Simulation summary

Q: What does r2SCAN give for BaAuGaGe2 (space group I-4m2)?
A: The theoretical electronic band gap Eg with SOC included is 0.00 eV.

Q: What does r²SCAN+rVV10 give for Ga2Ba5Se8 (space group Cmce)?
A: The heat of formation is -1.88 eV per atom.

Task: estimate the HSE06 result for InPt2Hf2Sb (space group I-42d).
Answer: theoretical smallest valence-to-conduction band separation at the same k-point 1.18 eV, theoretical electronic band gap Eg with SOC included 1.10 eV and theoretical direct band gap with SOC 1.10 eV

Task: estimate the r2SCAN result for Co4Fe3 (space group R3m).
Answer: shear modulus μ 104 GPa, Young modulus 265 GPa, Poisson ratio 0.28, density ρ 8.45 g/cm^3, bulk modulus B 197 GPa and universal elastic anisotropy index 0.88

Q: What does r²SCAN+rVV10 give for CeNaCsS3 (space group P21/m)?
A: The energy above the hull (EAH) is 104 meV atom⁻¹, the cohesion energy is 4.29 eV per atom and the density ρ is 3.60 g/cm^3.

Q: What does r²SCAN+rVV10 give for KNa(SH)2 (space group C2/m)?
A: The electron DOS effective mass is 0.37 mₑ, the electron effective density of states (Nc) at room temperature is 5.7e+18 cm^-3, the CB1–CB2 separation is 0.85 eV, the mh is 1.1 mₑ, the m*_DOS,h is 1.9 mₑ and the valence band effective density of states Nv at room temperature is 6.4e+19 cm^-3.

Task: estimate the r2SCAN result for HfZnN2 (space group R-3m).
Answer: effective mass of electrons in the (001) plane 0.61 mₑ and electron mass parallel to the c-axis 0.58 mₑ

Task: estimate the r²SCAN shifted to the HSE06 gap result for SrZnC2N4 (space group Cmcm).
Answer: refractive index extrapolated to infinite wavelength 1.86, high-frequency dielectric constant 3.47, optical constant n at 589 nm 1.90, double refraction at long wavelengths 0.594, double refraction for 589 nm light 0.642 and Abbe number Vd 33